Simulation summary

clean germanium (001) surface with a 2×1 reconstruction, reaction AsH3(g) → AsH2* + H* (dissociative adsorption; AsH2 goes to the Si atom and H to the Ge atom) at the two atoms of one dimer (bare Ge and bare Si), surface cell area 2.56 nm²
functional: RPBE//r2SCAN+rVV10
remark: not checked against measurements
adsorption energy prior to reaction, negative for binding: -0.31 eV
E(product) − E(separated reactants): -1.25 eV

clean silicon (001) surface with a 2×1 reconstruction, reaction SiH4(g) → SiH3* + H* (dissociative adsorption) at the two atoms of one dimer (bare Si and bare Si), surface cell area 2.36 nm²
functional: rev-vdW-DF2//r2SCAN+rVV10
remark: not checked against measurements
adsorption energy prior to reaction, negative for binding: -0.36 eV
E(product) − E(separated reactants): -1.99 eV